Simulation summary

| formula | space group | theory | remark | calculated maximum bandgap in the neighbourhood of the Fermi energy [eV] | calculated gap between the highest occupied and lowest unoccupied levels [eV] |
|---|---|---|---|---|---|
| tungsten molybdenum sulfide (WMo₃S₈) | Cm, No. 8 | GFN1-xTB (tight binding) | doubtful: it relaxed to a cell whose proportions differ from the given one's by over 8% | 1.029 | 1.029 |